compound, symmetry, method, static permittivity, experiment
CaH6MgOs, "F-43m, No. 216", r²SCAN, 16, -
CuS2Sc, "P3m1, No. 156", r²SCAN, 18, -
B14Ba6O27, "C2, No. 5", r²SCAN, 6, -
BeLa2O4, "Pnma, No. 62", r²SCAN, 15, -
Bi2KO6Sb, "R3, No. 146", r²SCAN, 20, -
LuNbO4, "I41/amd, No. 141", HSE, 16, "LuNbO4 (C2/c): static permittivity = 17.4 (ceramic, microwave frequency (GHz))"
rhombohedral CsF3Pb, -, r²SCAN, 14, -
F4N2SrTh2, "I4/mmm, No. 139", r²SCAN, 15, -
RbB2F7, P1, r²SCAN, 4, -
ClF6HK2, "P21/c, No. 14", HSE, 7, -
AgC4N3, "Ima2, No. 46", r2SCAN+D4, 6, -
ErTaO4, P2/c, r²SCAN, 16, -